Y/P co-substituted Pca2₁ Hf<sub>0.5</sub>Zr<sub>0.5</sub>O<sub>2</sub> (Y on 3.12% of cation sites, P on 3.12% of cation sites), fully relaxed, one Hf<sub>15</sub>Zr<sub>15</sub>YPO<sub>64</sub> special quasirandom structure (SQS), single-domain, x_1 along the long axis and x_3 along P, with P referenced to fluorite / PBEsol (remark: not checked against measurements) / piezoelectric modulus e<sub>33</sub> -1.23 C/m2 / piezoelectric modulus e<sub>31</sub> -1.57 C/m2 / piezoelectric modulus e<sub>32</sub> -1.50 C/m2 / piezoelectric modulus e<sub>15</sub> -0.18 C/m2 / piezoelectric modulus e<sub>24</sub> 0.71 C/m2
cubic BN (F-43m) with Be on 3.12% of the B sites (2.7×10²¹ cm⁻³), periodic array of neutral dopants, at the undoped r2SCAN lattice, no spin-orbit coupling / HSE06 on r2SCAN geometries (remark: not checked against measurements) / number of free holes contributed by each dopant atom 1 / calculated bandgap of the undoped material 5.785 eV
gas-phase protolysis MnCp2 + CH3CH2OH → Mn(CH3CH2O)Cp + CpH / PW6B95-D3(BJ)//ωB97X-D3(BJ) (remark: the same calculation in ωB97M-V missed its lab check on transition metals' reaction enthalpies; a ground state's spin is unsure) / heat of reaction ΔH at 298 K 44.2 kJ mol⁻¹
Si<sub>3</sub>H<sub>8</sub>* dissociation to SiH<sub>3</sub>SiHSiH<sub>3</sub>* + H* on the Ni/Si termination of NiSi(111), EtCp-precovered at 1.9 nm⁻², in-plane cell area 1.54 nm² / RPBE//rev-vdW-DF2 (remark: not checked against measurements) / reaction energy at infinite separation of the adsorbed species -1.69 eV
SiHF-Si bond along an edge of a ten-atom silicon cage with H caps, as on Si(100), under aqueous peracetic acid/HF oxidation, 1 mol dm⁻³ preassociated etchant, 3 further water molecules treated explicitly, oxidation in more than one elementary step / B3LYP-D4/C-PCM (remark: this method missed its lab check) / Gibbs free energy increase at 25 °C between the two points that define the ωB97M-V barrier 65.1 kJ mol⁻¹
α-Al<sub>2</sub>O<sub>3</sub>(0001) hydroxylated to 5.1 terminal OH/nm² and 5.1 bridging OH/nm², reaction O-H* + AlCl3 → O-AlCl2* + HCl (first ligand exchange), in-plane supercell area of 1.37 nm² / rev-vdW-DF2//r2SCAN+rVV10 (remark: not checked against measurements; includes a rearrangement of the surface; other bonds change too) / reactant adsorption energy (negative if bound) -2.55 eV
HfSiO4 [I41/amd], F on O's site next to interstitial H, charge +1, spin 1/2, about C1 symmetry, nucleus: O with 1 Si at 1.61 Å and 2 Hf at 2.15 to 2.25 Å, 2.06 Å from the atom with the most spin / r2SCAN on HSE06 geometries (remark: this charge is never the stable one) / ¹⁷O quadrupolar coupling constant C<sub>Q</sub> -2.83 MHz / Voronoi spin population of the atom 0.085 electrons
an interstitial O2 molecule in amorphous In-Ga-Zn oxide (In:Ga:Zn = 2:1:3), at a site beside a void where it rests at charge 0 as a triplet O2 molecule, with O bonded to no metal, and O bonded to Zn at 2.39 Å / r2SCAN (remark: a learned potential made the glass; not checked against measurements, and a related check on crystals missed; one site in one model; includes a lasting rearrangement of the glass) / defect correlation energy U_eff 0.02 eV
reaction Ir(C2H4)2(Cp)* → Ir(C2H4)(Cp)* + C2H4* on Ir(111) precovered with 5.6 CO per nm², in-plane cell area 1.61 nm² / r2SCAN+rVV10//rev-vdW-DF2 (remark: the same calculation in rev-vdW-DF2 missed its lab check on clean surfaces' barriers; DFT didn't follow the whole path; the clean surface's value is doubtful; it binds differently on the clean surface) / change in transition-state energy from the clean surface, with both energies relative to the gas 0.08 eV
interstitial O in non-crystalline In-Ga oxide of metal ratio In:Ga = 3:1, at a site where it rests at charge 0 as a peroxide ion, with O bonded to In at 2.18 Å, In at 2.20 Å, In at 2.37 Å, and O bonded to Ga at 2.14 Å, In at 2.19 Å / HSE06 (relaxed in HSE06) (remark: a learned potential made the glass; not checked against measurements, and a related check on crystals missed; one site in one model) / transition level ε(2-/-) measured down from the CBM 1.32 eV / transition level ε(2-/0) measured from the VBM 1.79 eV / transition level ε(2-/-) measured from the VBM 1.00 eV
monoclinic HfO<sub>2</sub> [#14], La–Si complex (LaHf–SiHf), in the q = -1 charge state / r2SCAN / ⟨q<sub>Bader</sub>⟩ over 2 O atoms at 1.4 Å from the defect centre -1.48 e / Q_O (Bader, single atom at r = 2.4 Å from the defect centre) -1.49 e / ⟨q<sub>Bader</sub>⟩ over 2 O atoms at 2.7 Å from the defect centre -1.31 e / net Bader charge of one oxygen atom located 3.0 Å from the center of the defect, for the lower-valued of 2 kinds of site there -1.51 e / Bader charge of one O atom 3.0 Å from the defect center (higher value of the 2 types at that distance) -1.30 e / Q_O (Bader, single atom at r = 3.1 Å from the defect centre) -1.35 e
amorphous GaZnO_x (Ga/Zn = 2/1), O atom (bonded to 2 Ga and 1 Zn; 3.23 Å from the defect) at interstitial H (charge -1; as H on metal; nearest metals Ga at 1.6 Å, Ga at 2.5 Å, Zn at 2.6 Å, Ga at 2.9 Å and Ga at 3.1 Å) / r2SCAN (remark: not checked against measurements; a learned potential made the glass; usually not the lowest form at this charge; without the cell's charged background, about 0.2 eV higher per unit of positive charge; with the core hole its sign may differ) / initial-state chemical shift of the O 1s binding energy from its mean in the defect-free film -0.53 eV / O 1s binding energy shift without final-state effects, relative to the same atom in the absence of the defect 0.07 eV
F-segregated Ir(111)/wz-AlN(000-1) coincidence interface, N-terminated, solute coverage 1 atom per 0.77 nm², 4:3 coincidence cell, 30° rotation, AlN strained 1% and 1% / r2SCAN (remark: not checked against measurements; an idealized interface, with no sites tried inside the AlN; a lower, rearranged form isn't counted; a lower, rearranged form on a fracture surface isn't counted; the fracture surfaces are metastable; includes a transfer of charge that parted faces wouldn't have) / E<sub>seg</sub>^FS, solute from a bulk substitutional site in Ir to the AlN fracture surface (negative = binding) -4.17 eV
GaN, Fe–P complex (FeGa–PN), charge -1, Cs symmetry, local vibrational mode: the 3rd highest of 3, in a phonon gap / r2SCAN / fraction of the mode's kinetic energy localized on the defect's P atom 0.72 / mode KE fraction on one Ga at 2.20 Å from defect P (higher of 2 values) 0.10 / fraction of the mode's kinetic energy on a Fe atom 2.21 Å from the defect's P atom 0.09 / fraction of the mode's kinetic energy on a Ga atom 2.20 Å from the defect's P atom (smaller fraction of 2 such atoms) 0.06 / polar angle θ of the displacement relative to c (defect P) 26 degrees
a single Cu adatom at a B step (with a triangular microfacet) of Pd(111) / transition-state theory on r2SCAN+rVV10 with PBEsol's prefactor (remark: this method missed its lab check on barriers; the slab's magnetism may be an artefact) / hopping rate per path for step descent at 25 °C 80 s⁻¹ / hopping rate per path for step descent at 100 °C 10000 s⁻¹ / hopping rate per path for step descent at 250 °C 2.6e+06 s⁻¹ / hopping rate per path for step descent at 400 °C 5.5e+07 s⁻¹
quartz (SiO<sub>2</sub>) [#154], As–Hf complex (AsSi–HfSi), charge 0, spin 1/2, about C1 symmetry, nucleus: As with 4 O at 1.72 to 1.86 Å, part of the defect and with the most spin / r2SCAN on HSE06 geometries (remark: this charge is never the stable one; the isotropic part lacks core polarization; in a test radical the isotropic part was over 25% off the all-electron value) / Fermi contact hyperfine constant of ⁷⁵As 3895 MHz / axial hyperfine interaction parameter b for ⁷⁵As (where A∥ = a + 2b) 99.9 MHz
reaction Mo(C6H6)2* + O* → Mo(C6H6)* + cyclo[CH(O)CHCHCHCHCH]* on Mo(110) precovered with 4.6 O per nm², in-plane cell area 1.75 nm² / harmonic transition-state theory on r2SCAN+rVV10//rev-vdW-DF2 (remark: the same calculation in rev-vdW-DF2 missed its lab check on clean surfaces' barriers; the path may rise further; only an estimate, as no saddle converged; may be too fast, as any rise to the separated fragments isn't counted) / log10 of the forward rate coefficient in s⁻¹ per surface site at 200 °C, for unit coverages of the reactants 0.1 / log10 of the forward rate coefficient in s⁻¹ per surface site at 300 °C, for unit coverages of the reactants 2.1 / log10 of the forward rate coefficient in s⁻¹ per surface site at 400 °C, for unit coverages of the reactants 3.6
clean GaP(110) surface, etch step (*F)(*PH)GaF2 → the surface without it + GaF3(g) (GaF3 leaving; once the site has reacted with 3 HF), surface area of 1.25 nm² per cell / r2SCAN+rVV10 (remark: it's only for a move to another site; the saddle may be that of another motion) / gallium-phosphorus distance in the transition-state geometry, for the bond that breaks 2.64 angstrom / fluorine-gallium distance in the transition-state geometry, for the bond that breaks 3.49 angstrom / lower bound on the imaginary-mode wavenumber of the transition state 32 cm^-1
a single Pt adatom at an A step (with a square microfacet) of Co(0001) / transition-state theory on RPBE (remark: the same calculation in r2SCAN+rVV10 missed its lab check on barriers; a lower route may have been missed; the prefactor is assumed, and may be tenfold off) / exchange rate per path for step descent at 25 °C 1.2e+07 s⁻¹ / exchange rate per path for step descent at 100 °C 1.3e+08 s⁻¹ / exchange rate per path for step descent at 250 °C 1.9e+09 s⁻¹ / exchange rate per path for step descent at 400 °C 8.7e+09 s⁻¹
CoAl [Pm-3m], Ar migration by the interstitial mechanism, at the highest saddle for diffusion in three dimensions, Ar next to 3 Co and 2 Al / r2SCAN (remark: run without spin, though r2SCAN would give the crystal moments) / Ar Bader charge -0.66 e / V<sub>Bader</sub>(Ar) 12.7 Å^3
rutile GeO<sub>2</sub>, Ge-site Fe (FeGe), charge -1, spin 5/2, about D2h symmetry, nucleus: Ge with 6 O at 1.83 to 1.92 Å, 3.44 Å from the atom with the most spin, mean of 4 alike / PBEsol on HSE06 geometries (remark: the isotropic part lacks core polarization) / isotropic hyperfine coupling A<sub>iso</sub> of the ⁷³Ge nucleus -1.69 MHz / anisotropic ⁷³Ge hyperfine coupling constant b (A∥ = a + 2b) -0.10 MHz
Ga on As's site near the interface of Al2O3 on In0.5Ga0.5As(110), 9.1 Å into the In0.5Ga0.5As from interface 2, the lower (110) face of In0.5Ga0.5As against Al2O3, at a site bonded to 2 Ga + 2 In / HSE06 (remark: one site in one model; one charge is only metastable; this method missed its lab check; includes rebonding) / vertical charge transition level above the In<sub>0.5</sub>Ga<sub>0.5</sub>As VBM (charge +1 → 0) 0.26 eV / E<sub>rel</sub> (q: +1 → 0, after the vertical transition) 0.34 eV / offset ΔQ of the potential energy minima in the configuration coordinate diagram, +1/0 11.9 amu^½ Å
Mo(OH)Cl<sub>4</sub>* → MoCl<sub>4</sub>* + OH* on the Mo/Si-terminated tetragonal MoSi<sub>2</sub>(110) surface / harmonic transition-state theory on r2SCAN+rVV10//rev-vdW-DF2 (remark: the same calculation in rev-vdW-DF2 missed its lab check on barriers) / log10 of the rate constant of the forward reaction in s⁻¹ at 200 °C 4.3 / log10 of the rate constant of the forward reaction in s⁻¹ at 300 °C 5.9 / log10 of the rate constant of the forward reaction in s⁻¹ at 400 °C 7.0 / log10(k<sub>rev</sub>/s⁻¹) at 300 °C, per site at unit coverages 2.4
Ti<sub>2</sub>CN [#141], Cl<sub>i</sub> diffusion, kick-out configuration with Cl in place of C at the energy minimum, transport along the fastest axis [001], HCl/H<sub>2</sub> atmosphere with 1 bar of each gas, hypothetical dilute solution with no compound forming / r2SCAN+rVV10 + harmonic transition-state theory on rescaled r2SCAN geometries and vibrations (remark: not checked against measurements; the lowest interstitial has a host atom off its site, which may take a high barrier to reach; in the undisturbed crystal it would dissolve less, bind to vacancies much more strongly and perhaps move faster; the small cell strains the interstitial, raising its energy; the small cell strains the saddle, raising its energy; a lower path may have been missed; reaching this path from the most stable site may cost more) / log₁₀[Φ/(atoms m⁻¹ s⁻¹)] at 100 °C -143.0 / log₁₀[Φ/(atoms m⁻¹ s⁻¹)] at 400 °C -71.8 / log₁₀[Φ/(atoms m⁻¹ s⁻¹)] at 800 °C -38.7